[GGA-PBEsol] Ge₃Si in #51, (010) in-plane biaxial strain of +3%: energy difference ΔE with respect to the unstrained lattice = 18.66 meV/atom, mean biaxial stress (tension positive) = 4.540 GPa
[CHGNet 0.3.0 (machine-learned potential)] ZnMgSSe in #160, (101̄0) in-plane biaxial strain of +3%: energy difference ΔE with respect to the unstrained lattice = 7.370 meV/atom, mean biaxial stress (tension positive) = 1.707 GPa
[r²SCAN] B1 InN, (110) in-plane biaxial strain of -2.4%: energy difference ΔE with respect to the unstrained lattice = 18.37 meV/atom, mean biaxial stress (tension positive) = -10.01 GPa
[SevenNet-l3i5 (machine-learned potential)] Pb₂O₃ in #14, uniaxially strained by +3% along [100], zero transverse strain: energy difference ΔE with respect to the unstrained lattice = 5.027 meV/atom, uniaxial stress σ (positive in tension) = 3.183 GPa
[GGA-PBEsol] hexagonal Al₄SiC₄, +1% [11̄00] uniaxial strain: energy difference ΔE with respect to the unstrained lattice = 1.095 meV/atom, uniaxial stress σ (positive in tension) = 3.120 GPa
[SevenNet-l3i5 (machine-learned potential)] Ga₂In₃P₂Sb₃ in #160, -1% [0001] uniaxial strain: energy difference ΔE with respect to the unstrained lattice = 0.565 meV/atom, uniaxial stress σ (positive in tension) = -0.605 GPa
[PBEsol+D3] antiperovskite SnSr₃O in #221, +1.6% [001] uniaxial strain: energy difference ΔE with respect to the unstrained lattice = 1.973 meV/atom, uniaxial stress σ (positive in tension) = 1.509 GPa
[r²SCAN] CsPbInCl6 in P312, -2.4% uniaxial strain along [11-20]: energy difference ΔE with respect to the unstrained lattice = 0.473 meV/atom, uniaxial stress σ (positive in tension) = -0.163 GPa
[GGA-PBEsol] cubic TaKO₃, +2.4% [001] uniaxial strain: energy difference ΔE with respect to the unstrained lattice = 8.993 meV/atom, uniaxial stress σ (positive in tension) = 9.145 GPa
[SevenNet-l3i5 (machine-learned potential)] Co2NiGe2 in R3m, -0.8% uniaxial strain along [11-20]: energy difference ΔE with respect to the unstrained lattice = 0.162 meV/atom, uniaxial stress σ (positive in tension) = -0.540 GPa
[r²SCAN] Mg2C3 in C2/m, +2.4% uniaxial strain along [001]: energy difference ΔE with respect to the unstrained lattice = 1.528 meV/atom, uniaxial stress σ (positive in tension) = 1.888 GPa
[GGA-PBEsol] AlIn₃As₂Sb₂ in #35, +0.5% [010] uniaxial strain: energy difference ΔE with respect to the unstrained lattice = 0.151 meV/atom, uniaxial stress σ (positive in tension) = 0.338 GPa
[GGA-PBEsol] half-Heusler RuZrTe, +1.6% [111] uniaxial strain: energy difference ΔE with respect to the unstrained lattice = 2.688 meV/atom, uniaxial stress σ (positive in tension) = 2.639 GPa
[GGA-PBEsol] Mg₂SSe in #166, (0001) in-plane biaxial strain of +0.5%: energy difference ΔE with respect to the unstrained lattice = 0.423 meV/atom, mean biaxial stress (tension positive) = 0.750 GPa
[MACE-MPA-0 (machine-learned potential)] Hg₃MgS₂Te₂ in #160, (0001) in-plane biaxial strain of +2%: energy difference ΔE with respect to the unstrained lattice = 6.218 meV/atom, mean biaxial stress (tension positive) = 1.548 GPa
[GGA-PBEsol] In in I4/mmm, -1% uniaxial strain along [001] (remark: doubtful: the k-mesh, or the interpolation on it, may be too coarse): energy difference ΔE with respect to the unstrained lattice = 0.486 meV/atom, uniaxial stress σ (positive in tension) = -0.508 GPa
[r2SCAN+SOC] Sc₃Cu₃SiSe₈ in #81, (001) in-plane biaxial strain of -1.2%: energy difference ΔE with respect to the unstrained lattice = 0.676 meV/atom, mean biaxial stress (tension positive) = -0.369 GPa
[r²SCAN] AgBi3S6 in P-1, -1.6% uniaxial strain along [010]: energy difference ΔE with respect to the unstrained lattice = 1.316 meV/atom, uniaxial stress σ (positive in tension) = -1.075 GPa
[Stillinger-Weber (force field)] HgZn2SeTe2 in Imm2, +0.5% uniaxial strain along [010]: energy difference ΔE with respect to the unstrained lattice = 0.121 meV/atom, uniaxial stress σ (positive in tension) = 0.277 GPa
[GGA-PBEsol] MgSeO₄ in #82, (001) in-plane biaxial strain of -1.5%: energy difference ΔE with respect to the unstrained lattice = 0.396 meV/atom, mean biaxial stress (tension positive) = -0.223 GPa
[r²SCAN] Ba₂Te₂SeS in #1, (001) in-plane biaxial strain of +2.4%, no out-of-plane cell relaxation: energy difference ΔE with respect to the unstrained lattice = 8.424 meV/atom, mean biaxial stress (tension positive) = 1.432 GPa
[GGA-PBEsol] WCa₃O₆ in #12, -3% [100] uniaxial strain: energy difference ΔE with respect to the unstrained lattice = 7.236 meV/atom, uniaxial stress σ (positive in tension) = -6.015 GPa
[GGA-PBEsol] cubic Na₃Sb in #225, (001) in-plane biaxial strain of +2.25%: energy difference ΔE with respect to the unstrained lattice = 1.280 meV/atom, mean biaxial stress (tension positive) = 0.360 GPa
[WC] orthorhombic perovskite NbKO₃, (001) in-plane biaxial strain of -2.4%: energy difference ΔE with respect to the unstrained lattice = 17.14 meV/atom, mean biaxial stress (tension positive) = -8.930 GPa